DFT results

GFN1-xTB (tight binding) predicts that chalcopyrite InGaP2 ((001)-plane biaxial strain: -3%) has a strain energy of 14.16 meV/atom and a mean in-plane stress (negative in compression) of -3.236 GPa.
GGA-PBE gives V2O5 (I4/mmm) (at 16 GPa) an electronic density of states near the Fermi level (within about 0.2 eV) of 0.263 states/eV per atom.
GGA-PBE gives a free-standing 2D crystal of LaBr2 a lattice constant a of 4.148 Å, a mean nearest-neighbor separation of 3.061 Å, a distance between the outermost atomic planes of 3.814 Å, a shortest bond length from La to its first coordination sphere of 3.061 Å and a distance from La to its farthest first-shell neighbor of 3.061 Å.
LDA gives Hf2ZrTiO8 (P-42m) a lattice constant a of 4.986 Å, a c-axis lattice parameter of 5.000 Å, a theoretical density of 8.337 g/cc and a mean nearest-neighbor separation of 1.977 Å.
LDA predicts that a free-standing 2D crystal of W2SnS5Se (remark: doubtful) has an ionization potential of 5.8 eV.
rVV10 gives Na3Hg (Fm-3m) a cell volume per atom of 28 Å³ per atom.
r²SCAN predicts that Pd3PtGe2Si2 (Pm) (under uniaxial strain of +0.5% in the [100] direction) has an electronic density of states near the Fermi level (within about 0.2 eV) of 0.243 states/eV per atom.
HSE06 gives WMoO6 (Cmm2) a calculated band gap of 2.2 eV.